Simulation summary

With SOGGA, we obtain for ordered Ba<sub>0.5</sub>Ca<sub>0.5</sub>F in R-3m, No. 166 a bulk modulus of 41 GPa.

With PET-OMAD-S (machine-learned potential), we obtain for NiPd2Sn in P4/mmm a bulk modulus of 168 GPa.

With PBEsol, we obtain for Hf<sub>3</sub>TaC<sub>2</sub>N<sub>2</sub> in Cmmm, No. 65 a bulk modulus of 287 GPa.

Calculations on Sc<sub>2</sub>CuAg in P4/mmm, No. 123 with PBEsol yield a bulk modulus of 94 GPa.

Calculations on Zn3NCl2I in Pm with PBEsol yield a bulk modulus of 27 GPa.

With MACE-MPA-0 (machine-learned potential), we obtain for ordered Mg<sub>0.8</sub>Zn<sub>0.2</sub>S<sub>0.2</sub>Se<sub>0.8</sub> in R3m, No. 160 a bulk modulus of 50 GPa.

Calculations on Y<sub>3</sub>CuGa<sub>2</sub>Al<sub>3</sub> in P-62m, No. 189 with PBEsol yield a bulk modulus of 87 GPa.

Calculations on Ga<sub>2</sub>Te<sub>2</sub>S<sub>3</sub> in C2/m, No. 12 with HSE06+D3(BJ) yield a bulk modulus of 28 GPa.